Simulation summary

crystal  symmetry  case  functional  remark  result
InGaZnO4 in the amorphous phase  -  O atom (bonded to 2 Ga; to 2 Ga and 1 Zn without the defect; 1.84 Å from the defect) at interstitial H (charge +1; as a hydroxyl; nearest metals In at 2.5 Å, In at 2.7 Å, Ga at 2.7 Å, Ga at 2.9 Å and In at 3.1 Å)  r2SCAN  such values missed their lab check; a learned potential made the glass  quadrupole coupling C_Q of ¹⁷O -6.28 MHz; field-gradient asymmetry η 0.50
B1 yttrium monosulphide  -  geometry optimized at the r²SCAN level  LAK + Boltzmann transport with a constant mean free path  the same calculation in r2SCAN missed its lab check  ordinary weak-field Hall coefficient at 295 K (negative if electron-like) -2.10 ×10⁻¹⁰ m³/C
EI fragmentation LaCl3(PH3) + e⁻ → [PH3]⁺ + LaCl3 + 2e⁻ (gas phase)  -  -  PBE0-D3(BJ)//ωB97X-D3(BJ)  not checked against measurements  thermochemical threshold energy at 0 K 10.41 eV
α-Al2O3  R-3c  Ru migration by the interstitial mechanism, path: the lowest for long-range travel within one plane, charge +1  HSE06  a rival form or path lies close; the supercell may bias an open shell's anisotropy; not checked against measurements  slope of the migration barrier with tensile biaxial strain in the (001) plane 7 meV/%; slope of the migration barrier with tensile strain under uniaxial stress along [100] (minimum over orientations) -55 meV/%; slope of the migration barrier with tensile strain under uniaxial stress along [100] (maximum over orientations) 42 meV/%
the gas-phase dissociative electron attachment e⁻ + PO(OMe) → PO + OCH3⁻  -  -  ωB97M-V//ωB97X-D3(BJ)  not checked against measurements  thermochemical threshold energy at 0 K 2.86 eV
bond-switch-generated a-SiO2 of normal density  -  reaction Si-O + NH3 → Si-NH2 + H-O of one molecule with one Si-O bond, at the saddle point, for one site chosen for a low-lying TS (bond length 1.63 Å, attacked Si neighbors: 4 O, leaving O neighbors: 2 Si, Si–O–Si angle: 131°)  r2SCAN+rVV10  the glass is a bond-switching model  Bader charge of the attacked Si 3.23 e; Bader charge of the leaving O -1.54 e; Bader charge of the molecule's N -1.50 e; Bader charge of the transferred H 0.57 e
clean Ru(0001) surface  -  surface Ru atom (bonded to 9 Ru, and to Cl of the adsorbate; level with the adsorbate-free surface's top heavy atom; one of 4 alike) beside the adsorbed product of the step WCl5 → WCl4* + Cl*, θ = 0.99 nm⁻²  r2SCAN ΔSCF on r2SCAN+rVV10 geometries  its lab check passed, but had no case like this; the product may have lower forms  core-level Ru 3d5/2 binding energy (from the Fermi level, calibrated to one measured line) 279.72 eV; core-level Ru 3d5/2 binding-energy shift (relative to the substrate's own line) -0.28 eV; initial-state part of the Ru 3d5/2 shift (relative to the substrate's own line) -0.23 eV; final-state (screening) part of the Ru 3d5/2 shift (relative to the substrate's own line) -0.05 eV
aqueous Si(GeH3)(OH)2-GeH3 + H3PO4 reaction (Si–Ge cleavage, SiGe cluster model)  -  associative attack at 1 molar etchant, with 3 more water molecules included explicitly  r2SCAN-D4/SMD//B3LYP-D4  this method missed its lab check; in ωB97M-V/SMD it lies below a neighboring minimum, so is no barrier from that side  Gibbs energy of the third transition state relative to the separated reactants (H transfer, 25 °C) 40.5 kJ/mol
the gas-phase reaction ZnH(vinyl) → ZnH2 + C2H2  -  -  PBE0-D3(BJ)  -  magnitude of the transition state's imaginary frequency 774 cm-1; C-H distance in the transition state (breaking bond) 1.817 Å; Zn-C distance in the transition state (breaking bond) 2.069 Å; Zn-H distance in the transition state (forming bond) 1.613 Å
CFBr + H⁻ channel of DEA to gaseous CHFBr  -  -  PBE0-D3(BJ)//ωB97X-D3(BJ)  not checked against measurements  thermochemical threshold energy at 0 K 2.80 eV
amorphous WO3 with 4.1 OH per nm² (a model of tungsten's native oxide)  -  MoF6 adsorbed, 1.46 nm² cell  transition-state theory on optB88-vdW//r2SCAN+rVV10  not checked against measurements; one patch of a glass that a learned potential made  Arrhenius activation energy of molecular desorption (250 °C) 0.46 eV; log10 of the rate constant of molecular desorption in s⁻¹ (150 °C) 9.7; log10 of the rate constant of molecular desorption in s⁻¹ (250 °C) 10.8; log10 of the rate constant of molecular desorption in s⁻¹ (350 °C) 11.5; log10 of the rate constant of molecular desorption in s⁻¹ (450 °C) 12.0
amorphous ternary oxide containing indium and zinc in a mole ratio of 1 to 3  -  O atom (bonded to 3 In; to 4 In without the defect; 2.78 Å from the defect) at an O vacancy (charge +2; the missing O was bonded to 2 In and 2 Zn; nearest metals Zn at 1.8 Å, Zn at 2.4 Å, In at 2.6 Å, Zn at 2.6 Å and In at 2.7 Å)  HSE06 on r2SCAN geometries  such values missed their lab check; a learned potential made the glass  quadrupole coupling C_Q of ¹⁷O 3.91 MHz
Ti atom dissolved interstitially in amorphous TiN  -  relaxation started from the biggest holes in the network, averaged over sites  PBEsol on r2SCAN geometries  not checked against measurements; a learned potential made the glass  solution energy (against bulk Ti) -1.30 eV
1T-ZrS2 monolayer, free-standing, with one top-side S point vacancy and one Sb atom  -  -  rev-vdW-DF2 on r2SCAN+rVV10 geometries  the same calculation in r2SCAN+rVV10 missed its lab check; may not be converged  binding energy (at its deepest site, against the free atom, positive if bound) 2.81 eV; energy relative to the free atom (at the transition state for passing through) 0.54 eV; energy relative to an adatom on the pristine sheet (at its deepest site) -1.87 eV; energy relative to an adatom on the pristine sheet (at the transition state for passing through) 1.48 eV
gaseous YCl3(PH3)  -  -  PBE0-D3(BJ)  -  Y-Cl distance (centre to ligand) 2.451 Å; Y-P distance (centre to ligand) 2.903 Å; intrinsic atomic orbital charge on the central Y 1.13 e; Bader charge on the central Y 2.10 e
a 4-layer stack of H-MoTe2 in AbA BcB AbA BaB stacking  -  sites lettered from the bottom, anions in capitals  r2SCAN+rVV10  -  lattice constant (fixed at the lone layer's) 3.536 Å